Calculated properties

Al3Fe5 (Cmmm), uniaxial strain ∥ [001]: -0.75% by DFT (PBEsol) -> longest center-to-vertex distance in the Fe coordination polyhedron 2.942 Å, mean lateral strain ε_lat 0.189 %
Fe4Si3Ge3 (C222), uniaxial strain ∥ [001]: -1.5% by r2SCAN meta-GGA -> longest center-to-vertex distance in the Fe coordination polyhedron 2.938 Å, mean lateral strain ε_lat 0.359 %
SrFeN2 (Cmce), +1.5% biaxial strain in the (100) plane by r2SCAN meta-GGA -> longest center-to-vertex distance in the Fe coordination polyhedron 1.883 Å, ε⊥ (normal to the (100) plane) -1.011 %
CoFe2B2 (Immm), pressure: 5 GPa by DFT (PBEsol) -> longest center-to-vertex distance in the Fe coordination polyhedron 2.711 Å, volume change -1.774 %
Fe4Mo3NbTi4 (P2/m), pressure: 4 GPa by r2SCAN meta-GGA -> longest center-to-vertex distance in the Fe coordination polyhedron 3.020 Å, volume change -1.860 %
Co3FeB4 (Pm), uniaxial strain ∥ [010]: -0.75% by DFT (PBEsol) -> longest center-to-vertex distance in the Fe coordination polyhedron 2.114 Å, mean lateral strain ε_lat 0.269 %
C9Fe3O9Te2 (P-1), pressure: 1 GPa by r2SCAN+rVV10 -> longest center-to-vertex distance in the Fe coordination polyhedron 1.781 Å, volume change -6.810 %
Fe2Pt (C2/m), at 6 GPa by DFT (PBEsol) -> longest center-to-vertex distance in the Fe coordination polyhedron 3.015 Å, volume change -2.587 %
Fe5CoGa2 (Pbam), -1.5% uniaxial strain along [100] by DFT (PBEsol) -> longest center-to-vertex distance in the Fe coordination polyhedron 2.590 Å, mean lateral strain ε_lat 0.541 %
Pt2Co3Fe3 (Fmmm), under biaxial strain of -2.25% in the (010) plane by DFT (PBEsol) -> longest center-to-vertex distance in the Fe coordination polyhedron 2.584 Å, ε⊥ (normal to the (010) plane) 2.662 %
Ni4PtFe3 (C2/m), under biaxial strain of -1.5% in the (010) plane by DFT (PBEsol) -> longest center-to-vertex distance in the Fe coordination polyhedron 2.600 Å, ε⊥ (normal to the (010) plane) 1.932 %
Fe10CoPd (C2/m), +2% uniaxial strain along [010] by r2SCAN meta-GGA -> longest center-to-vertex distance in the Fe coordination polyhedron 3.037 Å, mean lateral strain ε_lat -0.753 %
NiPt3Co2Fe6 (Amm2), under biaxial strain of +0.75% in the (100) plane by DFT (PBEsol) -> longest center-to-vertex distance in the Fe coordination polyhedron 2.879 Å, ε⊥ (normal to the (100) plane) -0.996 %
Ni5Co4Fe3 (Pmm2) by DFT (PBEsol) -> longest center-to-vertex distance in the Fe coordination polyhedron 2.483 Å
C14H10Br4FeS9 (P-1) by rVV10 -> longest center-to-vertex distance in the Fe coordination polyhedron 2.373 Å
H4FeO2Cl2 (C2/m), uniaxial strain ∥ [001]: +1.5% by r2SCAN meta-GGA -> longest center-to-vertex distance in the Fe coordination polyhedron 2.067 Å, mean lateral strain ε_lat -0.241 %
C14H8Fe2N6O4S4 (P-1), pressure: 4 GPa by HSE06+D3 -> longest center-to-vertex distance in the Fe coordination polyhedron 1.753 Å, volume change -18.32 %
strontium iron niobate (C2/m), uniaxial strain ∥ [010]: +1.2% by HSE06 hybrid DFT (remark: not the ground state) -> longest center-to-vertex distance in the Fe coordination polyhedron 2.027 Å, mean lateral strain ε_lat -0.298 %
NiPd2Fe3 (Imma), under biaxial strain of +1.6% in the (001) plane by DFT (PBEsol) -> longest center-to-vertex distance in the Fe coordination polyhedron 2.733 Å, ε⊥ (normal to the (001) plane) -1.976 %
NiCoFe5Mn (Immm), under biaxial strain of -3% in the (001) plane by DFT (PBEsol) -> longest center-to-vertex distance in the Fe coordination polyhedron 2.413 Å, ε⊥ (normal to the (001) plane) 4.372 %
Ni3PtFe3Mn (Imm2), under biaxial strain of +0.5% in the (001) plane by r2SCAN meta-GGA -> longest center-to-vertex distance in the Fe coordination polyhedron 2.642 Å, ε⊥ (normal to the (001) plane) -0.524 %
NiPt2Pd3Fe2 (Amm2), uniaxial strain ∥ [010]: -3% by DFT (PBEsol) -> longest center-to-vertex distance in the Fe coordination polyhedron 2.722 Å, mean lateral strain ε_lat 0.960 %
NiPtCo4Fe4 (Amm2), pressure: 10 GPa by DFT (PBEsol) -> longest center-to-vertex distance in the Fe coordination polyhedron 2.536 Å, volume change -4.514 %
Ga3Fe13 (Amm2) by r2SCAN meta-GGA -> longest center-to-vertex distance in the Fe coordination polyhedron 3.142 Å